Computed values

With r2SCAN, we obtain for Ru4PdNi3Si4 (Pm) a shortest Ru–neighbor distance in the first coordination shell of 2.321 Å and a maximum distance from Ru to its first-shell neighbors of 2.938 Å.
Calculations on RuRh3Co2 (C2/m) with PBEsol yield a shortest Ru–neighbor distance in the first coordination shell of 2.575 Å and a maximum distance from Ru to its first-shell neighbors of 2.631 Å.